{"compound": "BeZnGe₂N₄", "space_group": "I4̄, no. 82", "system": "point defect V_Ge, site 2d at 0 0.5 0.75, in equilibrium with the phases into which the crystal would decompose", "method": "r²SCAN with HSE06 band edges", "remark": "further charges may be stable", "formation energy at the VBM for charge state -2 [eV]": 11.61, "formation energy at the VBM for charge state -3 [eV]": 14.38, "formation energy at the VBM for charge state -4 [eV]": 17.71}
{"compound": "scheelite WSrO₄", "space_group": "I4₁/a, no. 88", "system": "point defect N_O, in the growth that favours it most", "method": "r²SCAN with HSE06 band edges", "remark": "further charges may be stable", "formation energy at the VBM for charge state +3 [eV]": -1.71, "formation energy at the VBM for charge state +2 [eV]": -0.86, "formation energy at the VBM for charge state +1 [eV]": 0.93, "formation energy at the VBM for charge state 0 [eV]": 2.54, "formation energy at the VBM for charge state -1 [eV]": 5.13}
{"compound": "WLi₄O₅", "space_group": "P1̄, no. 2", "system": "point defect V_O, site 2i at 0.28 0.01 0.25, in the growth that favours it most", "method": "r²SCAN with HSE06 band edges", "remark": "further charges may be stable", "formation energy at the VBM for charge state +2 [eV]": -5.76, "formation energy at the VBM for charge state +1 [eV]": -2.00, "formation energy at the VBM for charge state 0 [eV]": 2.31}
{"compound": "Al₅C₃N", "space_group": "P6₃/mmc, no. 194", "system": "point defect Ni_Al, site 4f at 1/3 2/3 0.05, in the growth that favours it most", "method": "r²SCAN with HSE06 band edges", "formation energy at the VBM for charge state +1 [eV]": 3.05, "formation energy at the VBM for charge state 0 [eV]": 3.46, "formation energy at the VBM for charge state -1 [eV]": 4.26, "formation energy at the VBM for charge state -2 [eV]": 5.81, "formation energy at the VBM for charge state -3 [eV]": 7.96}
{"compound": "alpha-Tb₂S₃", "system": "point defect Liᵢ, in the growth that favours it most", "method": "r²SCAN with HSE06 band edges", "remark": "Its formation energy is below zero at every Fermi level, so either the crystal takes up this defect in bulk, or a competing phase that would limit it isn't listed", "formation energy at the VBM for charge state +1 [eV]": -1.44, "formation energy at the VBM for charge state 0 [eV]": -0.13}
{"compound": "BaSr3O4", "space_group": "Cmmm", "system": "O vacancy, site 4h at 0.26 0 0.5, in the growth that favours it most", "method": "r²SCAN with HSE06 band edges", "remark": "further charges may be stable", "formation energy at the VBM for charge state +2 [eV]": -4.97, "formation energy at the VBM for charge state +1 [eV]": -2.54, "formation energy at the VBM for charge state 0 [eV]": 1.46}
{"compound": "Bi₂Mg₂Ca", "space_group": "P3̄m1, no. 164", "system": "point defect Pm_Ca, in the growth that favours it most", "method": "r²SCAN+rVV10 with HSE06 band edges", "remark": "further charges may be stable", "formation energy at the VBM for charge state +1 [eV]": -0.44, "formation energy at the VBM for charge state 0 [eV]": 0.49}
{"compound": "Ga₂MgSiAs₄", "space_group": "I4̄2m, no. 121", "system": "point defect V_As, in the growth that favours it most", "method": "r²SCAN with HSE06 band edges", "formation energy at the VBM for charge state +3 [eV]": 2.08, "formation energy at the VBM for charge state +2 [eV]": 2.06, "formation energy at the VBM for charge state +1 [eV]": 1.94, "formation energy at the VBM for charge state 0 [eV]": 2.79, "formation energy at the VBM for charge state -1 [eV]": 3.71, "formation energy at the VBM for charge state -2 [eV]": 5.20}
{"compound": "TmCsS₂", "space_group": "R3̄m, no. 166", "system": "point defect Tm_Cs, in the growth that favours it most", "method": "r²SCAN+rVV10 with HSE06 band edges", "remark": "further charges may be stable", "formation energy at the VBM for charge state +2 [eV]": -2.10, "formation energy at the VBM for charge state +1 [eV]": 0.12}
{"compound": "Ga₄HgP₄Se", "space_group": "R3m, no. 160", "system": "point defect Si_Ga, site 3a at 0 0 0.8, in the growth that favours it most", "method": "r²SCAN with HSE06 band edges", "formation energy at the VBM for charge state +1 [eV]": -0.32, "formation energy at the VBM for charge state 0 [eV]": 1.30, "formation energy at the VBM for charge state -1 [eV]": 3.35}
{"compound": "CdCu₂SiTe₂Se₂", "space_group": "Fmm2, no. 42", "system": "point defect N_Te, in the growth that favours it most", "method": "r²SCAN+rVV10 with HSE06 band edges", "formation energy at the VBM for charge state 0 [eV]": 3.31, "formation energy at the VBM for charge state -1 [eV]": 3.36}
{"compound": "Cu2CdSiTe2S2", "space_group": "Fmm2", "system": "N on S's site, in the growth that favours it most", "method": "r²SCAN with HSE06 band edges", "formation energy at the VBM for charge state 0 [eV]": 3.26, "formation energy at the VBM for charge state -1 [eV]": 3.31}